[PBEsol] stishovite (SiO2) (P42/mnm), Ge substituting for Si, 1 in 8: unit-cell edge length a = 4.224 Å, c-axis length = 2.709 Å, mean dopant–neighbour distance over the 6 closest atoms = 1.861 Å, volumetric strain based on volume per atom = 2.408 %
[PBE] Ge5SiAsP5, neutral P vacancy (site 2 of 5) in a sheet, 36-atom cell: thickness between the outermost atoms = 5.069 Å, mean radial displacement of the defect's first coordination shell (positive outward) = -0.102 Å, maximum host-atom displacement = 0.422 Å
[PET-OMat-S (machine-learned potential)] V2Ti2SiGe3 (Fmm2): polycrystalline transverse sound velocity = 3.106 km s⁻¹, Debye temperature from elastic wave velocities = 418.3 K
[PBEsol] PtSi, film with its surfaces parallel to the (010) planes, approximately 7 Å thick: density of states N(E) averaged over approximately EF ± 0.2 eV = 0.380 states/eV per atom